HSE06 ΔSCF on r2SCAN+rVV10 geometries run on clean Si(100)-p(2×2) surface with asymmetric dimers, O atom (bonded to C; 4.1 Å above the adsorbate-free surface's top heavy atom) of intact adsorbed Mo(CO)6, coverage 0.85 per nm² (remark: not checked against measurements; at best metastable, as a reacted form is lower; less sure, as electrons probably drifted into a level that the hole pulls down) finished: core-level O 1s binding-energy shift (relative to O bonded to C in gaseous hexacarbonylmolybdenum) = -0.78 eV
HSE run on HfO2 in Pca21, Sr on Hf's site, in its lowest form at each charge (remark: not checked against measurements) finished: thermodynamic transition level ε(0/-2) relative to the valence band maximum at a hydrostatic volumetric strain of -1.5% = 1.195 eV, thermodynamic transition level ε(0/-2) relative to the valence band maximum at a hydrostatic volumetric strain of +1.5% = 1.195 eV, Fermi level above E_V at which the stable charge state changes between 0 and -2, with -2% biaxial strain in the (001) plane = 1.236 eV, Fermi level above E_V at which the stable charge state changes between 0 and -2, with +2% biaxial strain in the (001) plane = 1.140 eV, ε(0/-2) − E_VBM under [100] uniaxial stress at -1% strain = 1.170 eV, ε(0/-2) − E_VBM under [100] uniaxial stress at +1% strain = 1.214 eV